GaZnON (Pca2₁), Li-for-Zn substitution by DD-RSH-CAM (remark: further charges may be stable) → acceptor level (0/-1) above Ev 1.50 eV, acceptor level (0/-1) below Ec 1.93 eV
CuAu-type In₀.₅Ga₀.₅As, As-on-Ga antisite defect by HSE06 → double donor level (+2/+1) above Ev 0.25 eV, double donor level (+2/+1) below Ec 0.46 eV, donor level (+1/0) above Ev 0.58 eV, donor level (+1/0) below Ec 0.13 eV
ordered Ga₀.₅Al₀.₅Sb (I-42d), Sb-on-Ga antisite defect by DD-RSH-CAM → double acceptor level (-1/-2) above Ev 1.45 eV, double acceptor level (-1/-2) below Ec 0.02 eV
VBa₂N₃ (Cmce), native N interstitial by r²SCAN with HSE06 band edges (remark: further charges may be stable) → triple donor level (+3/+2) above Ev 0.05 eV, donor level (+1/0) above Ev 0.58 eV